| compound | symmetry | case | theory | remark | surface energy [J/m2] |
|---|---|---|---|---|---|
| magnesium titanium oxide (MgTiO3) | P-1, #2 | (1 0 0) face, d_slab = 15.1 Å | r2SCAN+rVV10 | - | 1.0 |
| ThCo2P2 | P4/nmm | (100) surface, 6.0 Å film | PET-OMat-S (machine-learned potential) | - | 1.4 |
| intermetallic TaAu2Cu | P4mm, #99 | (1 1 0) face, d_slab = 4.1 Å | EAM (force field) | - | 1.5 |
| intermetallic Ta2Mo5 | R-3m, #166 | (10-11) face, d_slab = 3.8 Å | PET-OMat-S (machine-learned potential) | - | 2.9 |
| tantalum tungsten silicide (Ta2W3Si10) | C2/m, #12 | (0 0 1) face, d_slab = 10.2 Å | WC | doubtful: it includes the strain energy of another functional's geometry | 2.3 |
| calcium vanadium oxide (CaV3O8) | C2/m, #12 | (1 1 0) face, d_slab = 14.0 Å | r2SCAN | - | 1.0 |
| rubidium tungsten bromide (Rb2WBr6) | Fm-3m, #225 | (1 1 1) face, d_slab = 11.9 Å | PET-MAD-S 1.6 (machine-learned potential) | - | 0.1 |
| intermetallic NbMo | P4/nmm, #129 | (1 0 0) face, d_slab = 4.5 Å | vdW-DF3-opt2 | doubtful: it includes the strain energy of another functional's geometry | 2.8 |
| intermetallic TiNb2Ga4 | I4/mmm, #139 | (1 0 1) face, d_slab = 12.6 Å | r2SCAN+SOC | doubtful: it includes the strain energy of another functional's geometry | 1.6 |
| Ir4Zn5 | I4/mmm | (110) surface, 22.5 Å film | HSEsol | doubtful: it includes the strain energy of another functional's geometry | 2.7 |
| magnesium copper antimonide (MgCuSb) | P6_3mc, #186 | (10-10) face, d_slab = 15.0 Å | PBEsol | - | 1.0 |
| ordered InP0.5As0.5 | Pmc2_1, #26 | (0 1 0) face, d_slab = 7.3 Å | MACE-MPA-0+D3(BJ) (machine-learned potential) | - | 0.6 |
| intermetallic LaPdHg | P-62m, #189 | (10-10) face, d_slab = 20.0 Å | HSE06 | doubtful: it includes the strain energy of another functional's geometry | 1.1 |
| LuPtAl | Pnma | (100) surface, 10.0 Å film | MACE-MPA-0 (machine-learned potential) | - | 1.3 |
| AgInZrTe3 | P21/m | (010) surface, 6.1 Å film | HISS | doubtful: it includes the strain energy of another functional's geometry | 0.4 |
| intermetallic Mg3HfNi4 | P4/mmm, #123 | (1 1 0) face, d_slab = 10.9 Å | GAM | doubtful: it includes the strain energy of another functional's geometry | 1.6 |
| barium niobium rhodium oxide (BaNbRhO6) | P312, #149 | (11-20) face, d_slab = 7.9 Å | LDA | doubtful: it includes the strain energy of another functional's geometry | 0.8 |
| intermetallic FeCoPt4Ni2 | I4/mmm, #139 | (1 0 0) face, d_slab = 9.5 Å | EAM (force field) | - | 2.6 |
| iridium platinum germanide (Ir2PtGe4) | C2/m, #12 | (0 0 1) face, d_slab = 11.3 Å | r2SCAN | - | 1.4 |
| Na2HOBr | P2_1/m, #11 | (0 1 0) face, d_slab = 5.6 Å | HISS+SOC | doubtful: it includes the strain energy of another functional's geometry | 0.4 |
| intermetallic Ni2AuIn2 | P4/mbm, #127 | (1 0 1) face, d_slab = 12.0 Å | PBEsol | - | 1.3 |
| intermetallic Sc8PdCu2 | C2/m, #12 | (1 1 0) face, d_slab = 8.9 Å | PBEsol | - | 1.6 |
| intermetallic SrMg2Au | Cmcm, #63 | (1 1 0) face, d_slab = 12.3 Å | HSE06 | doubtful: it includes the strain energy of another functional's geometry | 0.8 |
| ScPd6Ga2 | C2/m | (100) surface, 7.6 Å film | r2SCAN+D3(BJ) | - | 1.9 |
| In3P2As | Cc, #9 | (0 1 0) face, d_slab = 18.9 Å | LAK | doubtful: it includes the strain energy of another functional's geometry | 0.7 |
| LaSc2Al3 | P4/mmm | (110) surface, 7.3 Å film | mBEEF | doubtful: it includes the strain energy of another functional's geometry | 1.1 |
| intermetallic W6Ag | R-3, #148 | (10-10) face, d_slab = 6.9 Å | PBEsol | - | 2.8 |
| Ta4CoSi | P4/mcc | (101) surface, 3.9 Å film | HSE06 | doubtful: it includes the strain energy of another functional's geometry | 2.9 |
| lithium oxide (Li2O) | P4_2/mnm, #136 | (1 0 1) face, d_slab = 12.4 Å | PBEsol | - | 0.9 |
| yttrium iridium oxide (YIr2O6) | P-31m, #162 | (11-20) face, d_slab = 10.4 Å | LDA | not the ground state; doubtful: it includes the strain energy of another functional's geometry | 1.7 |
| intermetallic Ti2Ni3Cu | P-3m1, #164 | (11-20) face, d_slab = 8.3 Å | PET-OMat-S (machine-learned potential) | - | 1.8 |
| Cu4ZnAl | C2/m | (010) surface, 3.5 Å film | PBEsol | - | 1.7 |